{"compound": "monoclinic Sn2NbTe6 (tin niobium telluride)", "space_group": "Pc, No. 7", "method": "r²SCAN+rVV10", "mass density [g cm⁻³]": 6.52, "decomposition energy ΔEd (compound minus competing phases) [meV per atom]": 32, "atomization energy per atom [eV atom⁻¹]": 3.50, "total density of states (TDOS) at EF [per eV per atom]": 0.22}